We ran WC on ordered Ge0.5Sn0.5S2 [I-4] (remark: doubtful) and found that its orientationally averaged effective hole mass (harmonic average) is 0.588 m0.

When Ag1 Ga1 Se1 Te1 [Cc] (-1.2% biaxial strain in the (001) plane) is calculated with PBEsol (remark: doubtful: the gap is so narrow that the bands may be inverted), the orientationally averaged effective hole mass (harmonic average) is 0.080 m0.

We ran LDA on ScTaO4 [P-4m2] (at 2.5 GPa) and found that its orientationally averaged effective hole mass (harmonic average) is 1.155 m0.

We ran GLLB-SC on a two-dimensional (2D) nanosheet of cadmium iodide (+2% biaxial strain in its plane) and found that its orientationally averaged effective hole mass (harmonic average) is 0.681 m0.